With r2SCAN, we obtain for zircon-type PaSiO4 an E_form of -3.41 eV per atom.

Calculations on ThCo2Ge2 in No. 139 (NSP calculation) with r2SCAN yield an E_form of -0.50 eV per atom.

Calculations on YAsP4 in No. 11 with r2SCAN yield an E_form of -0.63 eV per atom.

With r2SCAN+rVV10, we obtain for Rb2Ba2V3F12 in No. 147 an E_form of -3.43 eV per atom.

With r2SCAN, we obtain for Li5CuO3 in No. 67 an E_form of -1.73 eV per atom.

Calculations on U2OsC3 in No. 71 with r2SCAN yield an E_form of -0.23 eV per atom.

Calculations on LaMgAlO4 in No. 107 with r2SCAN yield an E_form of -3.17 eV per atom.

With HSEsol, we obtain for KScCl3 in No. 194 an E_form of -2.12 eV per atom.

Calculations on RbSrTe4 in No. 125 with r2SCAN yield an E_form of -1.02 eV per atom.

Calculations on LiCr2Cl6 in No. 5 with r2SCAN+U yield an E_form of -1.48 eV per atom.

Calculations on Cs3Tl3Cr2Se6 in No. 189 with PBE yield an E_form of -0.69 eV per atom.

Calculations on Y2Sc5Cl10 in No. 12 with r2SCAN yield an E_form of -2.00 eV per atom.

With r2SCAN, we obtain for Mn3Rh4As in No. 229 an E_form of -0.47 eV per atom.

Calculations on La12Lu3Ni2 in No. 139 with r2SCAN yield an E_form of -0.01 eV per atom.

With r2SCAN, we obtain for MgBeF4 in No. 180 an E_form of -3.56 eV per atom.

With r2SCAN+D4, we obtain for P4Se3S in Cmc21 an E_form of -0.04 eV per atom.

With r2SCAN, we obtain for Ba3Sc2O5Cl2 in No. 139 an E_form of -3.37 eV per atom.

Calculations on ScCr2Te4 in No. 12 with PBE yield an E_form of -0.51 eV per atom.

With PBE0, we obtain for Tl2AgAlF6 in No. 225 an E_form of -2.50 eV per atom.

Calculations on Ba3Lu2O5Cl2 in No. 139 with HSE06+D3 yield an E_form of -3.29 eV per atom.

Calculations on Na2ScInBr6 in C2/m with r2SCAN+rVV10 yield an E_form of -1.58 eV per atom.

Calculations on tetragonal CsPb2Br5 with r2SCAN+rVV10 yield an E_form of -1.34 eV per atom.

Calculations on LuS2 in No. 14 with r2SCAN yield an E_form of -1.86 eV per atom.

Calculations on ordered NbSe1.5S0.5 in No. 160 with optB86b-vdW yield an E_form of -0.94 eV per atom.

Calculations on Si4C12ClF15 in No. 143 with r2SCAN+rVV10 yield an E_form of -2.04 eV per atom.

Calculations on EuRhSn2 in Cmcm with r2SCAN yield an E_form of -0.73 eV per atom.

Calculations on HfTe in No. 166 with r2SCAN+rVV10 yield an E_form of -0.36 eV per atom.

Calculations on Sr3Mn4O9 in No. 187 with r2SCAN+U yield an E_form of -2.42 eV per atom.

Calculations on CsNbI3 in No. 194 with PBE yield an E_form of -0.77 eV per atom.

With r2SCAN, we obtain for Mn3BiSb2 in No. 63 an E_form of -0.17 eV per atom.

With r2SCAN+rVV10, we obtain for ZrVCrTl in No. 216 an E_form of -0.05 eV per atom.

Calculations on Mo2ReB2 in P4/mbm with PBE yield an E_form of -0.33 eV per atom.